Formula; Case; Method; Remark; Result
TiN(001)/m-HfO2(010)/TiN(001) stack with 3.7 excess O nm⁻² and an interstitial O; 2.0 Å from the electrode's outer plane at interface 2, 9.4×10¹³ per cm²; PBEsol; "one site in one model; not checked against measurements"; defect formation energy at the electrode Fermi level, referenced to O2 molecules -2.12 eV
C_O in an amorphous-Al2O3 stack between Mo(110) electrodes carrying 6.2×10¹⁴ additional O per cm²; 8.9 Å from the electrode's outer plane at interface 1, in the amorphous Al2O3, at a site bonded to 3 Al, 8.9×10¹³ per cm²; HSE06; "one site in one model; a lone defect's would differ; not checked against measurements"; formation energy at the electrode Fermi level, referenced to graphite and molecular O2 7.93 eV
an O vacancy in a stack of amorphous ZrO2 between TiN(001) electrodes with 5.2 more O per nm²; 9.6 Å from the electrode's outer plane at interface 2, in the amorphous ZrO2, at a site bonded to 3 Zr, 8.6×10¹³ per cm²; r2SCAN; "one site in one model; only metastable here; includes a wider rearrangement of the stack; not checked against measurements"; "defect formation energy at the electrode Fermi level, referenced to O2 molecules 5.61 eV; E(O in the electrode on an inner N site, that N displaced towards or into the interface) − E(O at this site) 5.42 eV; O scavenging energy, site to pre-existing electrode N vacancy (negative if favorable) 0.87 eV; ΔE for O transfer from this site to the nearest interface (negative = exothermic) 3.98 eV"
H_i in W(001)/o-Hf0.5Zr0.5O2/W(001); 3.0 Å inside the electrode from interface 1, 7.5×10¹³ per cm²; LAK; "one site in one model; not checked against measurements"; defect formation energy at the electrode Fermi level, referenced to H2 molecules 0.72 eV
vacancy on an O site in a stack of m-HfO2(001) with TaN(001) electrodes on both sides; 7.6 Å from the electrode's outer plane at interface 1, in the monoclinic HfO2, at a site bonded to 3 Hf, 7.5×10¹³ per cm²; HSE06; "one site in one model; not checked against measurements"; "defect formation energy at the electrode Fermi level, referenced to O2 molecules 6.51 eV; scavenging energy for moving this site's O to an interstitial site inside the electrode (negative = favourable) 4.45 eV; O scavenging energy, site to pre-existing electrode N vacancy (negative if favorable) 4.04 eV; ΔE for O transfer from this site to the nearest interface (negative = exothermic) 0.39 eV"
Cl_O in an amorphous-SiO2 stack between Ru(0001) electrodes carrying 1.1×10¹⁴ additional O per cm²; 2.1 Å from the electrode's outer plane at interface 1, at a site bonded to 1 Ru + 1 Si, 10.5×10¹³ per cm²; PBEsol; "one site in one model; the defect moves or rebonds away from this site; not checked against measurements"; defect formation energy, EF set by the metal electrode, μ from the total energies of the Cl2 and O2 molecules 0.96 eV
V_O in a monoclinic-HfO2(010) stack between Pt(111) electrodes; 7.1 Å from the electrode's outer plane at interface 1, in the monoclinic HfO2, at a site bonded to 3 Hf, 9.4×10¹³ per cm²; LAK; "one site in one model; includes a wider rearrangement of the stack; a lone defect's would differ; includes a false magnetism of the electrode; far spins add noise; not checked against measurements"; "defect formation energy at the electrode Fermi level, referenced to O2 molecules 5.13 eV; scavenging energy for moving this site's O to an interstitial site inside the electrode (negative = favourable) 6.39 eV; ΔE for O transfer from this site to the nearest interface (negative = exothermic) 2.84 eV"
O vacancy in a stack of monoclinic HfO2(010) sandwiched between Mo(110) electrodes, with an excess of 5.6 O per nm²; 4.3 Å from the electrode's outer plane at interface 2, in the monoclinic HfO2, at a site bonded to 4 Hf, 9.4×10¹³ per cm²; LAK; "one site in one model; only metastable here; not checked against measurements"; "defect formation energy at the electrode Fermi level, referenced to O2 molecules 6.47 eV; scavenging energy for moving this site's O to an interstitial site inside the electrode (negative = favourable) 5.80 eV; ΔE for O transfer from this site to the nearest interface (negative = exothermic) 2.67 eV"
La on Zr's site in a stack of orthorhombic Hf0.5Zr0.5O2 between TiN(111) electrodes with 5.6 more O per nm²; 5.2 Å from the electrode's outer plane at interface 1, in the orthorhombic Hf0.5Zr0.5O2, at a site bonded to 7 O, 6.3×10¹³ per cm²; r2SCAN; "one site in one model; not checked against measurements"; formation energy for an electron chemical potential equal to the electrode Fermi level, using double-hcp La and hcp Zr as elemental references -0.56 eV